Calculated properties

compound, space group, system, functional, remark, result
C diffusion along the Σ5(210)[001] STGB in fcc Ag, -, -, PBEsol, the same calculation in r2SCAN missed its lab check, "Q along [001] (formation + migration) 0.33 eV; Q along [1-20] (formation + migration) 0.48 eV; activation energy difference relative to bulk diffusion, along the easiest direction -0.60 eV; activation energy in the easiest direction minus the bulk value, plus the segregation energy -1.04 eV"
gaseous TaOBr, -, name: bromooxotantalum, B2GP-PLYP-D3(BJ)//ωB97X-D3(BJ), not checked against measurements; a ground state's spin is unsure; lacks much of the ion's spin-orbit lowering, adiabatic electron affinity EA_ad 1.86 eV
Ru, P63/mmc, "defect pair of interstitial oxygen and off-center fluorine substituting for ruthenium, 96-site supercell, 2.15 Å apart, sharing no host neighbours, F beside 3 Ru, O beside 3 Ru", r2SCAN, -, relaxation volume change ΔV_rel on pairing -4.1 Å³; maximum displacement d_max of the host atoms 0.13 Å; partial charge on fluorine from Bader analysis -0.64 e; d_min(F-Ru) 2.06 Å; displacement of F from the ideal lattice site 0.99 Å; partial charge on oxygen from Bader analysis -0.85 e
"silicon (amorphous, hydrogenated, 10 at.% H, cell formula H12Si108)", -, "reaction Si-H + HCl → Si-Cl + H2 of one molecule with one Si-H bond, at one 1.49 Å bond picked for a low transition state, with the attacked Si bonded to H at 1.49, Si at 2.40, Si at 2.44 and Si at 2.47 Å, and the leaving H to 1 Si, at the transition state", r²SCAN+rVV10, a learned potential made the glass; other bonds change too; the highest of 2 saddles; a higher saddle may lie on the way, imaginary frequency (rest of the glass fixed) 163 cm-1; interatomic distance from the attacked Si center to the leaving-group H 1.77 Å; Si–Cl distance (attacked atom to the molecule's Cl) 3.36 Å; distance between the attacking molecule's chlorine and the transferring hydrogen 1.99 Å; H(leaving)–H(transferred) distance 0.84 Å
one silver atom adsorbed on a 1T-phase PtS2 monolayer, -, -, transition-state theory on rev-vdW-DF2 with r²SCAN+rVV10's prefactor, the same calculation in r2SCAN+rVV10 missed its lab check on barriers, jump rate per path along the easiest diffusion direction at 25 °C 1.9e+09 s⁻¹; jump rate per path along the easiest diffusion direction at 100 °C 7.4e+09 s⁻¹; jump rate per path along the easiest diffusion direction at 250 °C 3.4e+10 s⁻¹
initially clean α-Al2O3(0001) after substitution of O by 2 Cl (2.9 nm⁻²), -, "recoil ejection of AlCl from the surface, kick along the outward normal to the group fragment of 1 Al and 1 Cl as a whole with ligands that it shared with its neighbours, which has 3 Al-O and 1 Cl-Al bonds to the surface and whose Al lies 2.31 Å below the highest atom, 1.37 nm² cell at 0 K", r²SCAN molecular dynamics, not checked against measurements; it's so stretched that it may come apart, outward kinetic energy left to the fragment of 1 Al and 1 Cl once it has escaped (estimated after a recoil of 22.56 eV) 4.34 eV
gaseous SiH3(Me-amd), -, "name: (N,N'-dimethylacetamidinato)silane", binary-encounter-Bethe (BEB) theory on G0W0 levels//ωB97X-D3(BJ), not checked against measurements, electron-impact total ionization cross section (TICS) at 70 eV 20.1 Å²; electron-impact total ionization cross section (TICS) at 100 eV 19.4 Å²; electron-impact total ionization cross section (TICS) at 200 eV 15.2 Å²; electron-impact total ionization cross section (TICS) at 500 eV 8.85 Å²; electron-impact total ionization cross section (TICS) at 1000 eV 5.34 Å²
"amorphous mixed oxide of indium, gallium and zinc in the atomic proportions 1:4:1", -, "O atom (bonded to 3 Ga; 3.70 Å from the defect) at interstitial H (charge -1; as a hydroxyl; nearest metals Ga at 2.5 Å, Ga at 2.7 Å, In at 2.7 Å, In at 2.7 Å and Zn at 2.8 Å)", HSE06 on r²SCAN geometries, "such values missed their lab check; a learned potential made the glass; metals trap two of the electrons, and in HSE06 such forms are almost never as stable as charge +1; includes a lasting rearrangement of the glass", electric quadrupole coupling constant C_Q of the O-17 nucleus 5.71 MHz